Calculated properties

an O vacancy near the interface of HfO2/SiO2 on Si(110), 2.0 Å into the amorphous SiO2 from interface 3, the second interface of SiO2 with HfO2, total charge +1, reaction: H in the O vacancy → the vacancy + H on a nearby anion by DFT (r2SCAN) (remark: one path at one site in one model; the products have a lower arrangement; only H's modes are counted, with one too many at the saddle; not checked against measurements) => zero-point correction to the forward barrier (with hydrogen) 0.013 eV, zero-point correction to the forward barrier (with deuterium) 0.009 eV, zero-point correction to the reverse barrier (with hydrogen) -0.097 eV, zero-point correction to the reverse barrier (with deuterium) -0.068 eV, zero-point correction to the reaction energy (with hydrogen) 0.109 eV, zero-point correction to the reaction energy (with deuterium) 0.077 eV